DFT results

crystal  space group  functional  remark  result  measured
K2Au2SnS4  P-1  AM05  -  calculated lowest direct bandgap 1.98 eV  -
Ni31Si12  P321  BEEF-vdW  -  formation energy -0.46 eV atom⁻¹  formation enthalpy = -1850 kJ/mol
K2PdSe10  Pbam  RPBE  it relaxed far from the starting structure  formation energy -0.38 eV atom⁻¹  -
zinc-blende boron monoarsenide  -  BLYP  -  frequency of the highest optical mode at Γ with LO–TO splitting 654 cm^-1; longitudinal optical phonon frequency at the Γ point 654 cm^-1  zone-centre LO phonon = 714 cm⁻¹ (zinc blende, Raman scattering)
rutile cobaltous fluoride  -  AM05  -  a-axis length 4.668 Å; cell parameter along the c axis 3.135 Å  a = 4.699, c = 3.196 Å (rutile type)
clathrate-I Ba4Au3Ge20  -  HSE06+D3  perhaps far from converged in the k-mesh  θD 249 K  Debye temperature = 249 K (type-I clathrate, calorimetric, heat capacity)
rock-salt TiC  Fm-3m  r²SCANh  -  polycrystalline shear modulus G 203 GPa; E (polycrystalline average) 488 GPa; isotropic transverse contraction ratio 0.201; second-order elastic constant C11 545 GPa; second-order elastic constant C12 136 GPa; second-order elastic constant C13 136 GPa  shear modulus = 178 GPa (ceramic, 96% dense, pulse-echo ultrasonic), Young's modulus = 448 GPa (cubic), Poisson's ratio = 0.199 (cubic, 293 K, polycrystal average from single-crystal data), C11 = 524.5 GPa (single crystal, 298 K), C12 = 113 GPa (cubic, single crystal, 298 K)
rock-salt vanadium(III) nitride  Fm-3m  MS2  -  spin moment of vanadium 1.08 μ_B  -